DFT results

r2SCAN+rVV10 run on PSG with a 1:8 P:Si atomic ratio (modeled as Si₃₂P₄O₇₄), reaction P-O + CH3OH → P-OCH3 + H-O of one molecule with one P-O bond, one 1.59 Å P–O bond chosen for a low transition state, attacked P bonded to 4 O, leaving O bonded to 1 P and 1 Si at 136° to the bond, in the product (remark: the glass is a bond-switching model) finished: attacked-P Bader charge = 3.76 e, Bader charge on the leaving O atom = -1.49 e, net Bader charge on the reacting molecule's O = -1.35 e, AIM charge on the hydrogen atom being transferred = 0.67 e
r2SCAN+rVV10 run on borophosphosilicate glass (Si₂₈B₆P₄O₇₅, B:P:Si = 3:2:14), reaction P=O + HCl → P(Cl)-OH of one molecule with one P=O bond, at one 1.45 Å bond picked as typical, with the attacked P bonded to O at 1.45, O at 1.56, O at 1.56 and O at 1.58 Å, and the double bond's O to 1 P, in the product (remark: the glass is a bond-switching model) finished: attacked-P Bader charge = 3.60 e, q_Bader(double-bond O) = -1.37 e, net Bader charge on the reacting molecule's Cl = -0.58 e, AIM charge on the hydrogen atom being transferred = 0.66 e